First-principles data

| compound | space group | system | method | remark | result |
|---|---|---|---|---|---|
| SbScO3 | R3m | - | DFT-PBEsol | - | C$_{44}$ 23.68 GPa; Poisson's ratio from the Hill-averaged bulk and shear moduli 0.325; longitudinal wave speed c$_L$ in a polycrystal 5.194 km s⁻¹; isotropic aggregate V$_S$ 2.644 km s⁻¹; Debye temperature Θ$_D$ from the average sound velocity 361.3 K |
| Pb$_2$CdS$_3$ (lead cadmium sulfide) | #71 | (001) facet, 18.2 Å thin film | LAK | - | electron affinity 3.43 eV |
| Na$_2$SrO$_2$ (sodium strontium oxide) | #164 | (11-20) facet, 7.5 Å thin film | DFT (LDA) | - | electron affinity 1.51 eV |
| Sr2RuZnO6 | I4/m | neutral O vacancy (6-fold site), 40-atom cell, from the pure elements | DFT-PBEsol | - | E$_{form}$ 1.94 eV |
| Fe$_8$Si$_7$Ge | #146 | - | DFT-PBEsol | doubtful: the gap is so narrow that the bands may be crossed or inverted | computed energy gap 0.12 eV |
| TaWMo2N4 | C2 | neutral W-on-Mo antisite (site 2 of 2), 24-atom cell | DFT-PBEsol | - | DOS near E$_F$ (about ±0.4 eV) 0.494 states/eV per atom |
| PbCd$_2$ZnSe$_4$ (lead cadmium zinc selenide) | #8 | - | hybrid DFT (HSE06) | - | minimum interatomic distance 2.455 angstrom |
| intermetallic MgAgCu$_2$ | #119 | (100) facet, 7.7 Å thin film | MACE-MPA-0 (machine-learned potential) | - | surface energy 0.99 J m-2 |
| GeSiO$_4$ | #65 | - | evGW0@r²SCAN | - | computed energy gap 6.43 eV |
| RbMnVBr$_6$ (rubidium manganese vanadium bromide) | #149 | (11-20) facet, 10.0 Å thin film | DFT (r2SCAN) | doubtful: the reference from which the result counts may be unsound | surface energy 0.12 J m-2 |
| Si$_3$C$_2$Ge | #3 | substitutional tin impurity at the germanium site (SnGe), 1 of 4 replaced | optB88-vdW | - | DOS near E$_F$ (about ±0.4 eV) 0.106 states/eV per atom |
| Nb$_4$SnSe$_8$ (niobium tin selenide) | #216 | (001) facet, 10.5 Å thin film | DFT-PBEsol | - | electron work function 4.72 eV |
| intermetallic Nb$_{14}$ZnSn | #123 | - | DFT-PBEsol | - | DOS near E$_F$ (about ±0.4 eV) 1.035 states/eV per atom |
| Ba$_2$YPdO$_6$ (barium yttrium palladium oxide) | #225 | neutral interstitial barium (Ba$_{\mathrm{i}}$), supercell size: 40 atoms | r²SCAN+SOC | - | DOS near E$_F$ (about ±0.4 eV) 0.564 states/eV per atom |
| Gd2ZnO4 | C2/m | Al substituting for Zn, 1 in 4 | hybrid DFT (HSE06) | doubtful: the cell isn't fully relaxed | computed maximum bandgap in the neighbourhood of the Fermi energy 2.037 eV; computed E$_{gap}$ (HOMO-LUMO) 1.206 eV; net magnetic moment of the simulation cell (spin only) 55 μ_B; max. atomic spin moment m$_s$ 6.934 μ_B |
| Al4PAsSb2 | Amm2 | - | r²SCANh | - | volume per atom 25.2 A^3/atom |
| intermetallic TiAl$_3$Co$_2$Cu$_4$ | #38 | - | DFT-PBEsol | - | enthalpy of formation -0.37 eV/atom |
| intermetallic Mg$_2$TiPd$_9$ | #123 | - | TM | - | DOS near E$_F$ (about ±0.4 eV) 0.842 states/eV per atom |
| intermetallic Ba$_2$Ag$_3$PdZn$_4$ | #21 | - | hybrid DFT (HSE06) | - | volume per atom 23.5 A^3/atom |
| O3-TiNaS$_2$ | - | neutral hydrogen interstitial defect (H$_{\mathrm{i}}$), supercell size: 28 atoms | AM05 | - | DOS near E$_F$ (about ±0.4 eV) 0.532 states/eV per atom |
| Sc2Mn2CSi2 | I4/mmm | - | DFT-PBEsol | - | lowest zone-center optical phonon frequency (negative if imaginary) 104.8 cm⁻¹ |
| Mg$_2$B (magnesium boride) | #164 | - | DFT (r2SCAN) | - | volume per atom 15.8 A^3/atom |
| LaCuO$_2$ (lanthanum copper oxide) | #194 | substitutional cobalt impurity at the copper site (CoCu), 1 of 8 replaced | DFT-PBEsol | - | substitutional energy 0.80 eV |
| KHg2AlS4 | I222 | neutral Hg-on-Al antisite, 32-atom cell | PBEsol+D3(BJ) | doubtful: the moment doesn't fit the electron count, so bands are partly filled on this k-mesh | net magnetic moment of the simulation cell (spin only) 0.818 μ_B; max. atomic spin moment m$_s$ 0.134 μ_B |
| Sr2Pd5Au5 | Pmmm | Ca substituting for Sr (next to 6 Au and 12 Pd), 1 in 4 | SCAN+rVV10 | - | DOS near E$_F$ (about ±0.4 eV) 0.469 states/eV per atom |
| intermetallic Pd$_5$Au$_2$Zn$_2$ | #12 | neutral palladium vacancy (VPd) (next to 3 Au, 6 Pd and 3 Zn), supercell size: 36 atoms | DFT (r2SCAN) | - | DOS near E$_F$ (about ±0.4 eV) 0.457 states/eV per atom |
| marrite (PbAgAsS$_3$) | - | (001) facet, 10.9 Å thin film | hybrid DFT (HSE06) | - | computed direct gap E$_g$,dir 2.462 eV |
| Cu2BaO2 | I4_1/amd, tetragonal | copper-site boron, 1 in 12 | DFT-PBEsol | - | computed maximum bandgap in the neighbourhood of the Fermi energy 0.836 eV; computed E$_{gap}$ (HOMO-LUMO) 0.836 eV |
| intermetallic HfTiMoNi | #216 | (110) facet, 4.4 Å thin film | mBEEF | - | DOS near E$_F$ (about ±0.2 eV) 0.815 states/eV per atom |
| intermetallic Y$_4$AuCu$_2$Zn | #166 | (10-10) facet, 5.7 Å thin film | DFT (r2SCAN) | - | mean nearest-neighbor separation 2.803 angstrom; vertical distance between the film's topmost and bottommost nuclei 4.168 angstrom; minimum interatomic distance 2.704 angstrom |
| Sc4RhPd2Ag | R-3m | (10-10) surface, 5.3 Å film | DFT (r2SCAN) | - | DOS near E$_F$ (about ±0.2 eV) 0.733 states/eV per atom |
| L10 AuCu | P4/mmm | - | WC | - | DOS near E$_F$ (about ±0.4 eV) 0.270 states/eV per atom |